Ag_C in cubic diamond (C) (charge -1, spin 1, about C3v symmetry, nucleus: C with 4 C at 1.52 to 1.55 Å, 3.93 Å from the atom with the most spin, mean of 6 alike) was studied in r²SCAN on HSE06 geometries (remark: in a test radical the isotropic part was over 25% off the all-electron value), where its ¹³C isotropic hyperfine parameter a_iso equals 19.2 MHz and its axial component b of the carbon-13 hyperfine tensor (A∥ = a + 2b) equals 1.97 MHz. The band of the scissor of NH2 bonded to Hf (mixed with the scissor of NH2 bonded to Hf and Si; 2 modes per cell) at the reacting site after the step N-HfCl(NH2)2* + NH3 → N-Hf(NH2)3* + HCl (earlier: HfCl4 binds at N-H and loses Cl as HCl, then NH3 replaces the grafted group's Cl with NH2, releasing HCl (twice)) on β-Si3N4(0001) (NH2: 6.0 nm⁻², NH: 6.0 nm⁻²) (1.5 nm² cell) was studied in PBEsol (remark: such values missed their lab check in r2SCAN+rVV10; the product may have lower forms), where its ω_harm (intensity-weighted mean) equals 1467 cm⁻¹. A Ge atom (bonded to 3 Ge at 2.50 to 2.54 Å; 0.0 Å from the defect's centre; 0.2 Å into the Ge from the interface) at a Ge dangling bond (backed by three Ge) (charge -1; 0.2 Å into the Ge from the interface) in a stack of HfO2 layer on the (001) surface of germanium was studied in r²SCAN ΔSCF on HSE06 geometries (remark: atoms' shifts narrowly missed their lab check; one small model of the interface; includes a wider rearrangement of the stack), where its binding-energy shift of the Ge 2p photoemission line from its mean position in the defect-free Ge interior equals -1.17 eV. near-interfacial O_i defect in an a-ZrO2/a-Al2O3 stack (4.9 Å into the amorphous Al2O3 from interface 1, bonded to 2 Al + 1 O at charge +2, bonded to 4 Al at charge -2, Fermi level at the VBM of amorphous ZrO2, against O2 molecules) was studied in HISS (remark: one site in one model; includes a wider rearrangement of the stack; not checked against measurements), where its E^f (q = -2) equals 5.99 eV.